Computed values

crystal & system & method & remark & result \\
\hline
TiO₂ with a rutile-type crystal structure & (100) film at -0.5% biaxial strain, space group Pnnm, the ideal rutile cell's axes & LDA & not checked against measurements & lattice constant a 4.582 Å; lattice constant b 4.529 Å; lattice constant c 2.904 Å; volume per formula unit 30.13 Å³ \\
rock-salt MgO & Znᵢ defect, BTE-RTA, T = 300 K, q = +2, n_def = 1e20 cm⁻³, carrier-phonon scattering not included & PBEsol (partly with r2SCAN force constants) + T-matrix and Boltzmann transport & the same calculation in r2SCAN missed its lab check on dopants that give free carriers; the defect's scattering is probably a little low & phonon frequency (below which 50% of the heat is carried) 6.3 THz; phonon mean free path (below which 50% of the heat is carried) 20 nm \\